Calculations on Cd2SnSiAs4 (I-4) with r²SCAN (remark: doubtful: two programs disagree under PBEsol) yield a mixing energy relative to CdSiAs$_2$ and CdSnAs$_2$ in the I-42d structure of 2.732 meV atom⁻¹.